Calculated properties

We ran HSE06 on Tl2NiAs2O6 in P-1 and found that its calculated minimum direct energy gap is 3.30 eV and its calculated electronic band gap E_g with SOC included is 3.28 eV.

When Sr2NiCuP2 (strontium nickel copper phosphide) in P-6m2 is calculated with r²SCAN, the first-neighbor distance r(Cu–P) is 2.30 Å, the first-neighbor distance r(Ni–P) is 2.30 Å and the first-neighbor distance r(Sr–Ni) is 3.16 Å.